Simulation summary

formula & space group & functional & effective mass of electrons [m₀] \\
\hline
F3Ge3O4P & R3, No. 146 & r²SCAN & 1.10 \\